Relaxed structures from a DFT study of the reaction Al(CH3)3(g) → Al(CH3)2* + CH3* (dissociative adsorption; Al(CH3)2 goes to the N rest atom and CH3 to the Al adatom) at an adatom and the nearest rest atom (bare Al and bare N) on clean AlN(000-1)-2×2 with Al adatoms

They can include metastable forms and reference structures, such as a clean host or a free molecule. Learned potentials proposed many of the starting structures, and made any amorphous part.

A slab (Al52C3H27N51), relaxed in r2SCAN+rVV10 with the first 45 atoms held:
133
Lattice="10.7519 0 0 -5.3759 9.3114 0 0 0 27.5" pbc="T T F"
H 0.842 0.057 6
H 2.317 0.795 6
H 7.594 2.252 6
H 6.218 3.161 6
H 7.692 3.899 6
H 2.218 5.356 6
H 0.842 6.265 6
H 2.317 7.003 6
H -3.158 8.459 6
N 1.792 0 6.337
N 7.168 3.104 6.337
N 1.792 6.208 6.337
H 7.168 0 6.707
H -0.896 1.552 6.707
H 4.48 1.552 6.707
H 1.792 3.104 6.707
H -0.896 4.656 6.707
H 4.48 4.656 6.707
H -3.584 6.208 6.707
H -0.896 7.76 6.707
H 4.48 7.76 6.707
Al 1.792 0 8.287
Al 7.168 0 8.287
Al -0.896 1.552 8.287
Al 4.48 1.552 8.287
Al 1.792 3.104 8.287
Al 7.168 3.104 8.287
Al -0.896 4.656 8.287
Al 4.48 4.656 8.287
Al -3.584 6.208 8.287
Al 1.792 6.208 8.287
Al -0.896 7.76 8.287
Al 4.48 7.76 8.287
N 3.584 0 8.875
N 8.96 0 8.875
N 0.896 1.552 8.875
N 6.272 1.552 8.875
N -1.792 3.104 8.875
N 3.584 3.104 8.875
N 0.896 4.656 8.875
N 6.272 4.656 8.875
N -1.792 6.208 8.875
N 3.584 6.208 8.875
N -4.48 7.76 8.875
N 0.896 7.76 8.875
Al 3.581 3.11 10.749
Al 8.96 -0.001 10.759
Al 0.898 1.55 10.753
Al 6.28 1.553 10.758
Al 8.958 3.104 10.768
Al 0.897 4.657 10.768
Al 6.273 4.654 10.753
Al -1.792 6.207 10.759
Al 3.582 6.207 10.768
Al -4.479 7.761 10.769
Al 0.897 7.758 10.753
Al -1.797 9.305 10.758
N 4.481 1.55 11.325
N 1.789 0.011 11.39
N -0.883 1.553 11.378
N 1.788 3.093 11.386
N 7.16 3.111 11.389
N -0.895 4.654 11.362
N 4.491 4.653 11.386
N 1.786 6.218 11.382
N 7.161 6.197 11.378
N -0.884 7.763 11.386
N 4.481 7.758 11.362
N 1.783 9.303 11.386
Al 4.48 1.552 13.169
Al -0.896 4.655 13.241
Al 4.48 7.759 13.24
Al 1.778 0.017 13.277
Al -0.886 1.552 13.264
Al 1.778 3.086 13.274
Al 7.16 3.124 13.277
Al 4.502 4.659 13.274
Al 1.787 6.216 13.268
Al 7.163 6.199 13.264
Al -0.874 7.756 13.274
Al 1.784 9.29 13.274
N 3.599 0.025 13.82
N 8.954 0.008 13.821
N 6.242 1.551 13.82
N 3.599 3.078 13.818
N 8.955 3.095 13.823
N 0.906 4.655 13.823
N -1.796 6.216 13.822
N 3.58 6.199 13.823
N -4.47 7.76 13.822
N 0.885 1.552 14.015
N 6.277 4.665 14.015
N 0.901 7.75 14.015
Al 3.623 0.067 15.655
Al 6.195 1.551 15.654
Al 3.623 3.036 15.653
Al -1.75 3.19 15.688
Al 0.801 4.648 15.688
Al -1.738 6.129 15.687
Al 3.638 6.286 15.688
Al 6.176 7.766 15.687
Al 3.625 9.225 15.687
Al 0.876 1.551 15.998
Al 6.282 4.673 15.998
Al 0.906 7.742 15.998
N -0.896 4.656 16.237
N 4.48 7.76 16.237
N 7.212 0.107 16.401
N 4.48 1.552 16.41
N 7.212 2.995 16.401
N 1.864 3.195 16.402
N 4.365 4.639 16.401
N -1.012 7.775 16.402
N -3.513 9.219 16.4
N 9.703 1.552 16.47
N 1.869 6.074 16.471
N -3.508 6.34 16.47
Al 8.014 1.552 17.318
Al 2.714 4.61 17.318
Al -2.664 7.802 17.318
Al 4.478 1.556 18.329
H 6.864 0.617 18.81
H 6.868 2.484 18.82
H 2.477 3.175 18.84
H 4.1 4.098 18.825
H -1.281 8.335 18.815
H -2.9 9.266 18.814
C 6.371 1.55 19.135
C 3.541 3.199 19.14
C -1.844 9.229 19.136
H 6.431 1.544 20.227
H 3.524 3.243 20.233
H -1.875 9.177 20.227

A slab (Al52C3H27N51), relaxed in r2SCAN+rVV10 with the first 45 atoms held:
133
Lattice="10.7519 0 0 -5.3759 9.3114 0 0 0 27.5" pbc="T T F"
H 0.842 0.057 6
H 2.317 0.795 6
H 7.594 2.252 6
H 6.218 3.161 6
H 7.692 3.899 6
H 2.218 5.356 6
H 0.842 6.265 6
H 2.317 7.003 6
H -3.158 8.459 6
N 1.792 0 6.337
N 7.168 3.104 6.337
N 1.792 6.208 6.337
H 7.168 0 6.707
H -0.896 1.552 6.707
H 4.48 1.552 6.707
H 1.792 3.104 6.707
H -0.896 4.656 6.707
H 4.48 4.656 6.707
H -3.584 6.208 6.707
H -0.896 7.76 6.707
H 4.48 7.76 6.707
Al 1.792 0 8.287
Al 7.168 0 8.287
Al -0.896 1.552 8.287
Al 4.48 1.552 8.287
Al 1.792 3.104 8.287
Al 7.168 3.104 8.287
Al -0.896 4.656 8.287
Al 4.48 4.656 8.287
Al -3.584 6.208 8.287
Al 1.792 6.208 8.287
Al -0.896 7.76 8.287
Al 4.48 7.76 8.287
N 3.584 0 8.875
N 8.96 0 8.875
N 0.896 1.552 8.875
N 6.272 1.552 8.875
N -1.792 3.104 8.875
N 3.584 3.104 8.875
N 0.896 4.656 8.875
N 6.272 4.656 8.875
N -1.792 6.208 8.875
N 3.584 6.208 8.875
N -4.48 7.76 8.875
N 0.896 7.76 8.875
Al 6.273 4.654 10.749
Al 3.581 0.001 10.767
Al 0.899 1.55 10.752
Al 6.27 1.552 10.767
Al 3.582 3.104 10.754
Al 8.96 3.1 10.763
Al 0.902 4.657 10.77
Al -1.791 6.21 10.753
Al 3.581 6.207 10.764
Al -4.481 7.762 10.767
Al 0.899 7.758 10.752
Al 3.583 9.309 10.758
N -0.895 4.655 11.345
N 1.785 0.01 11.385
N -0.882 1.549 11.378
N 4.476 1.556 11.365
N 1.79 3.09 11.387
N 7.162 3.113 11.376
N 4.49 4.656 11.381
N 1.791 6.221 11.391
N 7.161 6.198 11.373
N -0.882 7.764 11.379
N 4.477 7.753 11.366
N 1.785 9.301 11.381
Al 4.471 1.563 13.241
Al -0.895 4.656 13.213
Al 4.472 7.748 13.243
Al 1.781 0.016 13.272
Al -0.877 1.544 13.264
Al 1.789 3.09 13.277
Al 7.166 3.106 13.255
Al 4.488 4.656 13.261
Al 1.789 6.221 13.28
Al 7.166 6.205 13.252
Al -0.877 7.767 13.264
Al 1.782 9.295 13.267
N 3.579 -0.001 13.823
N 8.954 0.001 13.823
N 6.272 1.551 13.807
N 8.962 3.097 13.799
N 0.898 4.655 13.795
N -1.791 6.214 13.801
N -4.479 7.759 13.811
N 3.585 3.126 13.863
N 3.586 6.184 13.864
N 0.894 1.551 14.024
N 6.273 4.656 13.986
N 0.894 7.761 14.023
Al 0.797 4.655 15.642
Al 3.63 0.099 15.683
Al 6.153 1.552 15.656
Al 3.607 3.028 15.737
Al -1.722 3.191 15.653
Al -1.722 6.118 15.656
Al 3.607 6.283 15.738
Al 6.152 7.759 15.661
Al 3.629 9.213 15.683
Al 6.353 4.654 15.901
Al 0.891 1.56 16.017
Al 0.892 7.752 16.015
N 4.474 1.561 16.249
N -0.889 4.654 16.222
N 4.472 7.751 16.25
N 7.218 0.115 16.432
N 9.722 1.552 16.436
N 7.237 3.004 16.373
N 1.834 3.221 16.431
N 1.832 6.09 16.427
N -3.517 6.306 16.386
N -1.029 7.76 16.435
N -3.533 9.197 16.432
N 4.407 4.653 16.62
Al 8.042 1.57 17.246
Al -2.706 7.744 17.245
Al 2.498 4.659 17.438
Al 4.942 4.651 18.494
H 5.425 2.121 18.636
H 5.33 7.186 18.67
C 5.716 2.991 19.233
H 6.808 3.113 19.21
H 6.705 6.25 19.336
C 5.61 6.324 19.282
C 2.771 4.729 19.412
H 1.779 4.273 19.567
H 2.712 5.752 19.786
H 3.395 4.144 20.094
H 5.441 2.809 20.278
H 5.256 6.489 20.305

A slab (Al52C3H27N51), relaxed in r2SCAN+rVV10 with the first 45 atoms held:
133
Lattice="10.7519 0 0 -5.3759 9.3114 0 0 0 27.5" pbc="T T F"
H 0.842 0.057 6
H 2.317 0.795 6
H 7.594 2.252 6
H 6.218 3.161 6
H 7.692 3.899 6
H 2.218 5.356 6
H 0.842 6.265 6
H 2.317 7.003 6
H -3.158 8.459 6
N 1.792 0 6.337
N 7.168 3.104 6.337
N 1.792 6.208 6.337
H 7.168 0 6.707
H -0.896 1.552 6.707
H 4.48 1.552 6.707
H 1.792 3.104 6.707
H -0.896 4.656 6.707
H 4.48 4.656 6.707
H -3.584 6.208 6.707
H -0.896 7.76 6.707
H 4.48 7.76 6.707
Al 1.792 0 8.287
Al 7.168 0 8.287
Al -0.896 1.552 8.287
Al 4.48 1.552 8.287
Al 1.792 3.104 8.287
Al 7.168 3.104 8.287
Al -0.896 4.656 8.287
Al 4.48 4.656 8.287
Al -3.584 6.208 8.287
Al 1.792 6.208 8.287
Al -0.896 7.76 8.287
Al 4.48 7.76 8.287
N 3.584 0 8.875
N 8.96 0 8.875
N 0.896 1.552 8.875
N 6.272 1.552 8.875
N -1.792 3.104 8.875
N 3.584 3.104 8.875
N 0.896 4.656 8.875
N 6.272 4.656 8.875
N -1.792 6.208 8.875
N 3.584 6.208 8.875
N -4.48 7.76 8.875
N 0.896 7.76 8.875
Al 0.899 7.752 10.746
Al 8.963 0 10.754
Al 0.896 1.554 10.754
Al 6.277 1.557 10.757
Al -1.789 3.109 10.768
Al 3.581 3.109 10.752
Al 0.897 4.653 10.775
Al 6.271 4.659 10.754
Al -1.793 6.205 10.756
Al 3.585 6.202 10.773
Al 6.27 7.758 10.771
Al -1.8 9.307 10.757
N 4.479 1.55 11.332
N 1.782 0.011 11.374
N -0.888 1.553 11.386
N 1.792 3.09 11.396
N 7.165 3.117 11.372
N 4.493 4.647 11.394
N -0.896 4.661 11.376
N 1.787 6.215 11.38
N 7.166 6.198 11.391
N -0.883 7.761 11.372
N 4.475 7.76 11.366
N 1.784 9.302 11.369
Al 4.466 1.553 13.183
Al 7.171 3.15 13.246
Al 4.469 7.748 13.248
Al -0.881 7.759 13.247
Al 1.785 9.295 13.241
Al 1.753 0.017 13.253
Al -0.888 1.56 13.274
Al 1.79 3.08 13.295
Al 4.502 4.639 13.294
Al -0.885 4.678 13.264
Al -3.583 6.205 13.287
Al 1.802 6.192 13.264
N 3.574 0.004 13.784
N 8.93 0.012 13.842
N 6.268 1.564 13.769
N 8.954 3.112 13.825
N 0.911 4.646 13.826
N 3.587 6.186 13.819
N 6.267 7.765 13.808
N 3.604 3.064 13.871
N -1.782 6.249 13.871
N 0.877 1.547 14.016
N 6.286 4.66 14.018
N 0.904 7.755 13.982
Al 3.5 0.05 15.604
Al 6.19 1.663 15.568
Al -1.734 3.245 15.678
Al 0.848 4.627 15.708
Al 3.635 6.227 15.7
Al 6.174 7.766 15.672
Al 3.647 9.21 15.693
Al 3.618 3.025 15.756
Al -1.754 6.177 15.76
Al 0.954 7.609 15.889
Al 0.9 1.564 16.024
Al 6.254 4.719 16.029
N -0.872 4.699 16.234
N 4.463 7.737 16.218
N 4.518 1.448 16.315
N 9.682 1.554 16.439
N 7.217 3.024 16.419
N 1.864 3.181 16.439
N 4.371 4.621 16.436
N 1.875 6.07 16.405
N -3.512 6.362 16.435
N -3.555 9.213 16.405
N 7.067 0.144 16.53
N -0.935 7.929 16.554
Al 8.044 1.604 17.267
Al 5.269 0.153 17.494
Al 2.691 4.651 17.519
Al -2.861 7.795 17.546
C 5.57 0.413 19.396
C 2.683 4.649 19.458
C -2.845 7.841 19.483
H 6.216 1.289 19.565
H 3.159 3.748 19.856
H 1.664 4.68 19.854
H 3.221 5.508 19.867
H -3.745 7.34 19.854
H -1.985 7.326 19.917
H -2.86 8.859 19.88
H 0.695 8.866 19.851
H 4.661 0.609 19.966
